SbBPAs (R3m, No. 160), on the lattice of TlBPAs by DFT (PBEsol) → nearest-neighbor distance averaged over all atoms 2.132 Å, average of the 4 shortest interatomic distances from the Sb site 2.628 Å
TiSiO4 (P2, No. 3), +3% uniaxial strain along [001], other dimensions held by HSE06 hybrid DFT → computed minimum direct band gap 5.694 eV